According to r2SCAN, Zr at the Σ3 (112)[1-10] symmetric tilt grain boundary in fcc Cu (substituting for Cu 3.2 Å from the boundary plane, one solute atom per 0.63 nm²) (remark: this method missed its lab check) has an energy change on moving the solute from a substitutional site in bulk Cu to the segregation site of -0.48 eV.